Simulation summary

optB88-vdW//r2SCAN+rVV10 predicts that the reaction Ru(tmm)(CO)3 → Ru(tmm)(CO)2* + CO (Ru(tmm)(CO)3 = tricarbonyl(trimethylenemethane)ruthenium) on Si(100)-(2×1), with one OH and one H on each dimer, and every OH on the same side of the row (1.18 nm² cell) (remark: not checked against measurements) has a ΔE, separated reactants → adsorbed products of 0.57 eV, a ΔE_rxn (separated reactants → separated products) of 0.83 eV and an energy required to desorb the gaseous product of 0.25 eV. transition-state theory on optB88-vdW//r2SCAN+rVV10 predicts that the reaction CHO2* + H2O → HCOOH + OH* at a full inhibitor layer of HCOOH (bound by HCOOH + OH* → CHO2* + H2O; 6.7 per nm²) on amorphous HfO2 with 6.7 OH/nm² (1.19 nm² supercell, gas pressure 10 Pa) (remark: r2SCAN+rVV10 missed its lab check on layers' densities and losses; one patch of a glass that a learned potential made; with estimated vibrations) has a −k_B d ln k_des/d(1/T) of the gaseous product at 250 °C of 0.71 eV and a log10 k in s⁻¹ for the product desorption step at 250 °C of 11.7. transition-state theory on optB88-vdW//r2SCAN+rVV10 gives MoCl5 adsorbed on a full inhibitor layer of benzenethiol (bound by PhSH → C6H5S* + ½ H2; 2.8 per nm²) on clean TiN (100) facet (slab cell with a surface area of 1.78 nm²) (remark: not checked against measurements; with estimated vibrations) an Arrhenius E_a for molecular desorption at 400 °C of 2.69 eV, a log10 of the rate coefficient for molecular desorption in s⁻¹ at 250 °C of -6.7, a log10 of the rate coefficient for molecular desorption in s⁻¹ at 400 °C of -0.9 and a log10 of the rate coefficient for molecular desorption in s⁻¹ at 550 °C of 2.8. transition-state theory on r2SCAN+rVV10 gives tris(methylcyclopentadienyl)yttrium adsorbed on a full inhibitor layer of (dimethylamino)trimethylsilane (bound by SiMe3(NMe2) + H* → SiC3H9* + C2H7N; 2.8 per nm²) on amorphous SiO2 with 4.1 OH per nm² (1.45 nm² cell) (remark: not checked against measurements; one patch of a glass that a learned potential made; the slab has a lower form; with estimated vibrations) an Arrhenius E_a for molecular desorption at 250 °C of 0.65 eV, a lg(A/s⁻¹) for desorption of the undissociated molecule, T = 250 °C of 18.2, a log10 of the rate coefficient for molecular desorption in s⁻¹ at 150 °C of 10.4, a log10 of the rate coefficient for molecular desorption in s⁻¹ at 250 °C of 11.9 and a log10 of the rate coefficient for molecular desorption in s⁻¹ at 350 °C of 12.9. transition-state theory on r2SCAN+rVV10 gives the reaction C4H11O3Si* → C4H9* + H2O3Si* at a full inhibitor layer of butyltrihydroxysilane (bound by Si(nBu)(OH)3 → SiC4H11O3* + ½ H2; 5.4 per nm²) on bare Cu(111) slab (slab cell with a surface area of 1.48 nm²) (remark: this method missed its lab check on layers' densities and losses; the reference surface relaxed to a lower form; with estimated vibrations) an Arrhenius activation energy in the forward direction at 250 °C of 2.92 eV, a common logarithm of the preexponential factor (in s⁻¹) of the forward rate constant at 250 °C of 13.7, a decadic logarithm of the rate constant for the forward step in s⁻¹ at 250 °C of -14.4 and a lg(r_f / s⁻¹) per site, reverse reaction excluded, T = 250 °C of -14.4. RPBE//r2SCAN+rVV10 gives the reaction C4H11OSi* → CH2* + C3H9OSi* at a full inhibitor layer of methoxytrimethylsilane (bound by SiMe3(OMe) → SiC4H11O* + ½ H2; 2.5 per nm²) on bare Ru(0001) slab (slab cell with a surface area of 1.57 nm²) (remark: r2SCAN+rVV10 missed its lab check on layers' densities and losses; an unconfirmed saddle; some of the layer's molecules broke further as it was packed) an activation energy E_a of 0.30 eV. r2SCAN+rVV10 predicts that the reaction HfCp(NMe2)3 → C11H22HfN3* + H* (by C-H scission; HfCp(NMe2)3 = (cyclopentadienyl)tris(dimethylamido)hafnium) at a full inhibitor layer of 1-octanethiol (bound by OctSH → C8H17S* + ½ H2; 6.1 per nm²), less one molecule per cell, on bare W(110) (1.48 nm² cell) (remark: not checked against measurements; from a constrained structure, not a true saddle) has a saddle-point energy relative to the isolated reactants of 4.21 eV, a ΔE‡ (from the adsorbed state) of 4.81 eV and a shift of the transition-state energy by the inhibitor, inhibited less uninhibited surface, each at its best site of 7.42 eV. rev-vdW-DF2//r2SCAN+rVV10 gives the reaction N-H* + Hf(NMe2)4 → N-Hf(NMe2)3* + HNMe2 (Hf(NMe2)4 = tetrakis(dimethylamido)hafnium) at a full inhibitor layer of octylphosphonic acid (bound by OctPO3H2 + NH2* → PC8H18O3* + NH3; 4.3 per nm²) on a-Si3N4 slab terminated by NH2 (4.3 nm⁻²) and NH (4.3 nm⁻²) (slab cell with a surface area of 1.16 nm²) (remark: not checked against measurements; from a constrained structure, not a true saddle; its edge-sharing tetrahedra may be unusually reactive; one patch of a glass that a learned potential made; other bonds change too; the slab has a lower form) a saddle-point energy relative to the isolated reactants of 12.20 eV, a ΔE‡ (from the adsorbed state) of 12.72 eV and a shift of the transition-state energy by the inhibitor, inhibited less uninhibited surface, each at its best site of 12.83 eV.